{"compound": "hydroxylated α-quartz SiO₂(0001) (9.7 geminal silanols/nm²)", "system": "etch step (*O)SiCl3 + HCl(g) → *OH + SiCl4(g) (HCl breaking the last Si-O back bond; once the site has reacted with 1 HCl), 1.44 nm² slab model", "method": "r²SCAN+rVV10", "remark": "charges from the smooth valence density", "transition-state Bader charge q of the reacting oxygen atom [e]": -1.54, "transition-state Bader charge q of the reacting silicon atom [e]": 2.93, "transition-state Bader charge q of the reacting chlorine atom [e]": -0.54, "transition-state Bader charge q of the reacting hydrogen atom [e]": 0.52}
{"compound": "hydroxylated bixbyite Y2O3(111), with 3.1 bridging OH per nm²", "system": "etch step *Y + *OH + HF(g) + HF(g) → *Y-F + HF(g) + H2O(g) (HF turning OH into H2O, with a second HF as the proton's relay), A = 1.94 nm² per surface cell", "method": "r²SCAN+rVV10", "remark": "the saddle covers only a later part of the step; the saddle may be that of another motion", "transition-state Bader charge of the reacting O atom [e]": -1.25}